Calculated properties

Compound & Symmetry & System & Method & Remark & Result \\
\hline
AlCl3* → AlCl2* + Cl*, Al/Ni-terminated NiAl(110), 3.0 Me-amd nm⁻² precoverage & - & 1.64 nm² cell, Me-amd: N,N'-dimethylacetamidinate & rev-vdW-DF2 & - & Al-Cl distance in the transition state (breaking bond) 2.77 Å; magnitude of the transition state's imaginary frequency (rigid slab) 56 cm-1; net Bader charge on the adsorbate in the transition state -0.40 e; zero-point correction to the forward barrier -0.01 eV \\
Ge(100)-p(2×2) (clean, buckled dimers) & - & O atom (in MoO2; bonded to Mo) of the adsorbed product of the step MoO2Cl* → MoO2* + Cl* (earlier: MoO2Cl2 dissociates at its bond to Cl), coverage 0.78 per nm² & r2SCAN ΔSCF on r2SCAN+rVV10 geometries & not checked against measurements; the product may have lower forms & initial-state part of the O 1s shift (relative to O bonded to Mo in gaseous MoO2Cl2) -1.11 eV \\
a-GaZnO (Ga:Zn = 5:1) & - & Ga atom (bonded to 4 O; 2.39 Å from the defect) at interstitial H (charge -1; as H on metal; nearest metals Ga at 1.5 Å, Ga at 2.4 Å, Ga at 2.6 Å, Ga at 3.0 Å and Ga at 3.1 Å) & HSE06 on r2SCAN geometries & such values missed their lab check; a learned potential made the glass; usually not the lowest form at this charge & quadrupole coupling C_Q of ⁷¹Ga -10.2 MHz \\
PtAl$_2$ & Fm$\bar{3}$m & I bound to the Al vacancy, I next to 4 Pt and 6 Al, including the vacancy's formation, I taken from HI with release of H2, removed Al referred to the pure element & RPBE on rescaled r2SCAN geometries & not checked against measurements & solution energy (without zero-point energy) 3.14 eV; solution energy (with zero-point energy from r2SCAN) 3.16 eV \\
monoclinic Ga$_2$O$_3$ & - & $\mathrm{Al_{i}}$ defect, charge +3, no free-carrier scattering, 1e20 defects/cm³ & HSE06 (partly with r2SCAN force constants) + T-matrix and Boltzmann transport & the same calculation in r2SCAN missed its lab check on dopants that give free carriers; the defect's scattering is probably a little low; the longest shear waves are probably too slow & mean phonon-defect scattering rate from the force-constant change alone (1 THz) 2.9 ns⁻¹ \\
Me-amd* → CH$_3$NC(CH$_3$)NCH$_2$* + H* on Co(0001) & - & Me-amd: N,N'-dimethylacetamidinate & r2SCAN+rVV10//rev-vdW-DF2 & the same calculation in rev-vdW-DF2 missed its lab check & activation barrier from the adsorbed reactant 0.75 eV \\
β-Si$_3$N$_4$(0001) with 6.0 NH$_2$/nm² and 6.0 NH/nm² & - & band of the rock of NH2 bonded to Si (2 modes per cell) at the reacting site after the step N-H* + Si(nPr)Cl3 → N-Si(nPr)Cl2* + HCl, 1.5 nm² cell & rev-vdW-DF2 & not checked against measurements; the product may have lower forms & infrared intensity (per cell, field normal to the surface) 11 km/mol \\
single Ni adatom on hydroxylated monoclinic HfO2(-111), with 2.3 terminal OH and 2.3 bridging OH per nm² & - & unreacted with the surface & rev-vdW-DF2 & the same calculation in r2SCAN+rVV10 missed its lab check; the program warned about an electronic state & binding energy against the free atom (positive if bound) 2.98 eV \\
zinc blende GaN with Mg on 25% of the cation sites and Ge on 25% of the cation sites & - & stress-free, one quasi-random Ga24Mg12Ge12N48 cell & HSE06 on r2SCAN+rVV10 geometries & this method missed its lab check & computed band gap (counting any defect levels) 2.45 eV \\
AlN & - & ($\mathrm{Ge_{Al}}$–$\mathrm{Mg_{Al}}$) defect complex, charge -1, spin 1/2, about C1 symmetry, nucleus: Ge with 4 N at 1.90 to 2.00 Å, part of the defect and with the most spin & r2SCAN on HSE06 geometries & this charge is never the stable one; the isotropic part lacks core polarization & isotropic ⁷³Ge hyperfine coupling a -512 MHz; axial ⁷³Ge hyperfine coupling b (A∥ = a + 2b) -9.16 MHz \\
GaN & - & ($\mathrm{As_{N}}$–$\mathrm{Mn_{Ga}}$) defect complex, charge +2, spin 1, about C3v symmetry, nucleus: Mn with 3 N at 1.80 to 1.81 Å and 1 As at 2.23 Å, part of the defect and with the most spin & hybrid DFT (HSE06) & transition-metal guests' couplings missed their lab check; the orbital term is left out, and may be large & isotropic ⁵⁵Mn hyperfine coupling a -47.3 MHz; axial ⁵⁵Mn hyperfine coupling b (A∥ = a + 2b) 44.6 MHz \\
solution-phase Si-Si bond oxidation of Si(SiH$_3$)(OH)$_2$-SiH$_3$ (Si cluster model, oxidizer: H$_2$O$_2$, solvent: water) & - & 1 further explicit water, etchant at 1 mol/L, multistep oxidation & ωB97M-V/C-PCM//B3LYP-D4 & this method missed its lab check & Gibbs energy barrier at 25 °C (largest rise from the reactants or any minimum reached first) 109.4 kJ/mol; log10 of the Eyring rate per bond in s⁻¹ (25 °C, 1 mol/L of etchant) -6.4 \\
anatase TiO$_2$ & - & $\mathrm{Y_{Ti}}$ defect, net spin 1 μB at charge 0 and 0 μB at charge -1 & DFT (r2SCAN) & the same atoms are lower as another defect; this method missed its lab check & transition level above valence band (0/-1) 0.26 eV; transition level below conduction band (0/-1) 2.26 eV \\
I loss from SiH$_2$I$_2$* to give SiH$_2$I* and I* on the Si-terminated (110) facet of Mo$_3$Si already carrying 14.8 F adatoms per nm² & - & 1.35 nm² cell & harmonic transition-state theory on r2SCAN+rVV10//rev-vdW-DF2 & the same calculation in rev-vdW-DF2 missed its lab check on clean surfaces' barriers; the surface itself rearranges; the layer rearranges into a lower form than its reference; an adsorbed state may be short-lived; it may split as it lands; the layer has a lower arrangement that the search missed; counts from the reactant's rearranged layer; the top may be too high, as its layer is in a higher form than the reactant's; may include a further rebuilding of the surface; only an estimate, as no saddle converged & log10 of the forward rate constant in s⁻¹ (200 °C) -11.8; log10 of the forward rate constant in s⁻¹ (300 °C) -7.7; log10 of the forward rate constant in s⁻¹ (400 °C) -4.9 \\
gaseous FeCp(CO)2 & - & name: dicarbonyl(cyclopentadienyl)iron & binary-encounter-Bethe (BEB) theory on Hartree-Fock orbitals with an ωB97M-V threshold & not checked against measurements & electron-impact ionization rate coefficient (Maxwellian electrons, kT = 2 eV) 6.8e-16 m³/s; electron-impact ionization rate coefficient (Maxwellian electrons, kT = 3 eV) 4.1e-15 m³/s \\
a-GaZnO (Ga:Zn = 2:1) & - & Ga atom (bonded to 4 O at 1.83 to 1.89 Å) (the 2nd highest in coupling of 3 such), defect-free, quenched sample 7 & HSE06 on r2SCAN geometries & such values missed their lab check; a learned potential made the glass & quadrupole coupling C_Q of ⁷¹Ga 12.7 MHz \\
an O vacancy with added H near the interface of Si4O5N2 on Si(001) & - & 0.6 Å into the amorphous Si4O5N2 from interface 1 & HISS & one site in one model; not checked against measurements & binding energy (positive if bound) relative to a free H atom (charge +1 before and after) 4.14 eV; binding energy (positive if bound) relative to a free H atom (charge 0 before and after) 3.30 eV; binding energy (positive if bound) relative to a free H atom (charge -1 before and after) 4.17 eV; binding energy (positive if bound) relative to a free H atom (Fermi level at the VBM of Si) 3.80 eV; binding energy (positive if bound) relative to a free H atom (Fermi level at mid-gap of Si) 3.30 eV; binding energy (positive if bound) relative to a free H atom (Fermi level at the CBM of Si) 3.80 eV \\
Ruddlesden-Popper-type Ba$_4$Hf$_3$O$_{10}$ & - & (001) film at +2% biaxial strain, space group Cmce, the ideal Ruddlesden-Popper cell's axes a ≤ b & DFT (PBEsol) & the same calculation in PBEsol on the r2SCAN+rVV10 structure missed its lab check; functionals give different space groups & optical permittivity along a 4.55; optical permittivity along b 4.55; optical permittivity along c 4.62 \\
a-ZrO$_2$/a-SiO$_2$ stack & - & Zr atom (bonded to 7 O at 1.98 to 2.39 Å; 2.9 Å from the defect's centre; 0.9 Å into the amorphous ZrO2 from the interface) at an O vacancy (charge +1; spin moment 1 μB; 2.8 Å into the amorphous ZrO2 from the interface) in a stack & r2SCAN ΔSCF on HSE06 geometries & atoms' shifts narrowly missed their lab check; one small model of the interface; the mean of any spin-split line; includes a wider rearrangement of the stack; atoms move off their sites & core-level Zr 3d binding-energy shift (relative to the mean line inside the amorphous ZrO2 without the defect) -0.83 eV \\
alpha-quartz GeO$_2$ & P3$_1$21 & ($\mathrm{Hf_{Ge}}$–$\mathrm{N_{O}}$) defect complex, charge +1, spin 1, about C1 symmetry, nucleus: O with 2 Ge at 1.73 to 1.74 Å, 2.7 Å from the atom with the most spin & hybrid DFT (HSE06) & - & net p spin on the atom (in its PAW sphere) 0.020 electrons \\
the reaction NbF5* → NbF4* + F* on Si-terminated NbSi2(10-12) precovered with 9.8 H per nm² & - & 1.53 nm² cell & rev-vdW-DF2 & this method missed its lab check on clean surfaces' barriers; the layer rearranges into a higher form than its reference, and a lower one may exist; it binds differently on the clean surface & energy of the transition state less that on the clean surface, both relative to the gas 0.59 eV \\
amorphous InGaZnO$_4$ with 6.9 OH/nm² & - & band of the twist of SiH2 bonded to two O (mixed with the bend of OH bonded to two Zn; one mode per cell) at the reacting site after the step O-H* + O-SiH2(NEt2)* → (O)2SiH2* + HNEt2 (earlier: SiH2(NEt2)2 binds at O-H and loses NEt2 as HNEt2), 1.2 nm² cell & rev-vdW-DF2 & not checked against measurements; one small patch, and a learned potential made the glass; the product may have lower forms & infrared intensity (per cell, field normal to the surface) 0.2 km/mol \\
gas-phase ligand exchange CrO2Cl2 + Al(N(CH3)2)3 → CrO2(N(CH3)2)Cl + Al(N(CH3)2)2Cl & - & - & ωB97M-V//ωB97X-D3(BJ) & not checked against measurements; part of the path wasn't followed, so the barrier may be higher & activation enthalpy at 298 K (from separated reactants, singlet path) -22.2 kJ/mol \\
amorphous indium gallium zinc oxide with an atomic ratio of In:Ga:Zn = 2:1:3 & - & O atom (bonded to 1 In and 2 Zn at 1.88 to 2.06 Å), defect-free, quenched sample 3 & HSE06 on r2SCAN geometries & such values missed their lab check; a learned potential made the glass & quadrupole coupling C_Q of ¹⁷O 5.39 MHz \\
wet-etch step in which aqueous H$_2$O$_2$ breaks the Ga-O bond of the Ga$_2$O$_3$ cluster model Ga(OH)F(H$_2$O)-OGa(OH)$_2$(H$_2$O) while keeping its own O-O bond & - & 3 further explicit waters, etchant at 1 mol/L, a path on which the metal first binds the new group & PBE0-D3(BJ)/SMD//B3LYP-D4 & this method missed its lab check; the metal has fewer neighbors than in many solids, so may react far more easily than its film; the metal may hold too few waters; ωB97M-V's barriers on metals are below measured ones; forms with a further bridge, which can be much lower, were left out & Gibbs energy barrier at 25 °C (largest rise from the reactants or any minimum reached first) 34.5 kJ/mol; log10 of the Eyring rate per bond in s⁻¹ (25 °C, 1 mol/L of etchant) 6.7 \\
dissociation of TaF$_5$* into TaF$_4$* and F* on the Al-terminated Al$_3$Ta(110) surface precovered with 17.2 Al atoms/nm² & - & 1.4 nm² cell & rev-vdW-DF2 & - & Ta-F distance in the transition state (breaking bond) 2.66 Å; magnitude of the transition state's imaginary frequency (rigid slab) 80 cm-1; net Bader charge on the adsorbate in the transition state -3.10 e; zero-point correction to the forward barrier -0.01 eV \\
MgO & - & $\mathrm{Rh_{Mg}}$ defect, net spin 1 μB at charge 0 and 2 μB at charge -1 & HISS & the carrier changes its orbital on the way; such barriers missed their lab check, and real ones can be far lower & classical capture barrier from the configuration-coordinate curves (electron capture at charge 0) 0.14 eV; Marcus capture barrier (electron capture at charge 0) 0.17 eV; Marcus capture barrier (hole capture at charge -1) 1.66 eV \\
hafnium-doped Zn$_2$SnO$_4$ (P$_{4122}$) (Hf on 3.12% of Zn sites, 7.7 × 10²⁰ Hf atoms per cm³) & - & periodic array of neutral dopants, site beside 6 O, at the undoped r2SCAN lattice, no spin-orbit coupling & LAK on r2SCAN geometries & not checked against measurements & Fermi level above the conduction band edge 1.347 eV \\
wurtzite CdSe & - & $\mathrm{Fe_{i}}$ defect & hybrid DFT (HSE06) & a lower state may be missing; this method missed its lab check on levels & emission width at 300 K (hole capture at charge +1) 0.37 eV \\
wurtzite ZnO, clean (10$\bar{1}$0) surface & - & ordered monolayer of the carboxylic acid C12H24O2 (R-COOH → RCOO* + H*, R = undecyl, H* on a surface anion), 2.98 molecules per nm², 1 per cell & optB88-vdW on rev-vdW-DF2 geometries & this kind of calculation missed its lab check; such changes were mostly too negative & change in work function on coating (the step in the vacuum level, with no band bending) -0.70 eV \\
monoclinic ZrO$_2$ & P2$_1$/c & $\mathrm{Mo_{Zr}}$ defect, charge +1, spin 1/2, about C1 symmetry & DD-PBE0 on HSE06 geometries & - & net spin on all the Mo atoms 0.81 electrons; net spin on all the O atoms 0.16 electrons; net spin on all the Zr atoms 0.03 electrons \\
half-monolayer (2×1) phase of O in triply coordinated sites on W(110) & - & surface W atom (bonded to O and 10 W, and to Cl of the adsorbate; 1.2 Å below the adsorbate-free surface's top heavy atom; one of 3 alike) beside reacted HfCl4 (split into Cl3Hf (on O and W) and Cl (on W)), coverage 0.88 per nm² & RPBE ΔSCF on r2SCAN+rVV10 geometries & its lab check passed, but had no case like this; other products may be lower & core-level W 4f7/2 binding energy (from the Fermi level, calibrated to one measured line) 31.58 eV; core-level W 4f7/2 binding-energy shift (relative to the substrate's own line) 0.19 eV \\